Calculated properties

GaAlZr12O2 (R-3, rhombohedral) ((0001) in-plane biaxial strain of +1.5%) was studied in r2SCAN, where its density of states within about 0.4 eV of the Fermi level equals 0.804 states/eV per atom, its energy relative to the unstrained cell equals 5.385 meV/atom and its mean in-plane stress, positive in tension equals 3.004 GPa.
Within HSE06, ordered Sn0.5Ge0.5 (Pmma, orthorhombic) is found to have a density of states within about 0.4 eV of the Fermi level of 0.054 states/eV per atom.
Within rVV10, Co3PtSe4S4 (C2/m) is found to have a density of states within about 0.4 eV of the Fermi level of 0.718 states/eV per atom.
Zr2Pb2S7Se (Cm) (at 4 GPa) was studied in r2SCAN, where its density of states within about 0.4 eV of the Fermi level equals 0.193 states/eV per atom.
Within HISS, Cu2Pd8Fe (C2/m, monoclinic) is found to have a density of states within about 0.4 eV of the Fermi level of 0.344 states/eV per atom, a spin polarisation near the Fermi level of -48.47 % and a largest spin moment on one atom of 3.644 μB.
Within HSE06, AlGa5N3As3 (P3m1, trigonal) is found to have a density of states within about 0.4 eV of the Fermi level of 0.068 states/eV per atom.
PtPd4Mn (C2/m, monoclinic) ((001) in-plane biaxial strain of +1%) was studied in mTASK, where its density of states within about 0.4 eV of the Fermi level equals 0.900 states/eV per atom and its largest spin moment on one atom equals 4.429 μB.
VSe5 (Cmcm, orthorhombic) (without spin polarization) was studied in vdW-DF-cx (remark: doubtful), where its density of states within about 0.4 eV of the Fermi level equals 0.474 states/eV per atom.
Within MS-PBEl, Re2Sn2Se5Te3 (P3m1, trigonal) (under 6 GPa pressure) (remark: doubtful: the average over energy may be far from the value at the Fermi level itself, and can even change the other way) is found to have a density of states within about 0.4 eV of the Fermi level of 0.561 states/eV per atom.
Within LDA, NiCo10Fe (Pmm2, orthorhombic) is found to have a density of states within about 0.4 eV of the Fermi level of 1.270 states/eV per atom, a spin polarisation near the Fermi level of -21.59 % and a largest spin moment on one atom of 2.136 μB.
Si5S6 (C2/m, monoclinic) (uniaxial [100] strain of +1.6%) was studied in PBEsol, where its density of states within about 0.4 eV of the Fermi level equals 0.290 states/eV per atom, its energy relative to the unstrained cell equals 1.360 meV/atom and its uniaxial stress, positive in tension equals 1.598 GPa.
Within BEEF-vdW, In8IrCu3 (Pm-3m, cubic) (remark: doubtful) is found to have a density of states within about 0.4 eV of the Fermi level of 0.397 states/eV per atom.
Within WC, Hf3PdSi3 (C2/m) is found to have a density of states within about 0.4 eV of the Fermi level of 0.416 states/eV per atom.
Within MS-PBEl, GaAlFe2Cr4 (Pmmn, orthorhombic) (-3% biaxial strain parallel to (010), zero out-of-plane strain) is found to have a density of states within about 0.4 eV of the Fermi level of 0.655 states/eV per atom.
In3NAs2 (P3m1, trigonal) (under 1 GPa pressure) was studied in HSE06, where its density of states within about 0.4 eV of the Fermi level equals 0.072 states/eV per atom.
VHf2WO8 (P2/m, monoclinic) (using the WTi2VO8 cell parameters) was studied in PBEsol, where its density of states within about 0.4 eV of the Fermi level equals 0.453 states/eV per atom, its spin polarisation near the Fermi level equals 50.06 % and its largest spin moment on one atom equals 1.445 μB.